DFT results

CoPt₆Sn (P4/mmm), neutral antisite Co on the Sn sublattice (Co_Sn), 32 atoms per supercell | DFT (PBEsol) | DOS within ~0.4 eV of E_F 1.118 states/eV per atom | spin polarization around the Fermi energy -7.81 % | largest on-site spin moment 2.171 μB
BaMg₂AgSi (I4mm) | DFT (PBEsol) | DOS within ~0.4 eV of E_F 0.453 states/eV per atom
Rh₄CuAl₅ (P4/mmm), Rh-site Co (Co_Rh) (site 2 of 2), sublattice concentration 1/16 | N12 | DOS within ~0.4 eV of E_F 0.278 states/eV per atom
Pt2AuAg8 (C2/m) | v2-sregTM | DOS within ~0.4 eV of E_F 0.327 states/eV per atom
Ti₄C₃S (P6₃/mmc), C-site N (N_C) (site 2 of 2), with 16.7% nitrogen | hybrid DFT (HSE06) | DOS within ~0.4 eV of E_F 0.267 states/eV per atom
D019 Ti₃Sn, Sn-site Mn (Mn_Sn), with 25% manganese | DFT (PBEsol) | DOS within ~0.4 eV of E_F 1.251 states/eV per atom | spin polarization around the Fermi energy 5.42 % | net spin magnetic moment per cell 4.053 μB | largest on-site spin moment 3.265 μB
Ta2WMoSe8 (P-6m2), neutral Mo-on-Se antisite (site 2 of 4), 36-atom cell | rVV10 | DOS within ~0.4 eV of E_F 0.482 states/eV per atom
Nb6WIr (Amm2), Ti substituting for Nb (site 1 of 4), 1 in 24 | vdW-DF-cx | DOS within ~0.4 eV of E_F 0.758 states/eV per atom
Au3Ag (P63/mmc) | TM (remark: doubtful) | DOS within ~0.4 eV of E_F 0.238 states/eV per atom
NbPd₅Zn (P4/mmm), Zn-site Al (Al_Zn), sublattice concentration 1/4 | v2-sregTM | DOS within ~0.4 eV of E_F 0.224 states/eV per atom
HfWSi (Pnma) | AM05 | DOS within ~0.4 eV of E_F 0.404 states/eV per atom
PtAu₂ (I4/mmm), neutral missing Pt atom (v_Pt), 27 atoms per supercell | hybrid DFT (HSE06) | DOS within ~0.4 eV of E_F 0.329 states/eV per atom